compound, space group, system, theory, average outward displacement of the defect's nearest neighbors [Å], max. displacement of host atoms [Å]
Ti3GaC, Cmmm, "neutral Ga vacancy, 30-atom cell", r2SCAN, 0.020, 0.201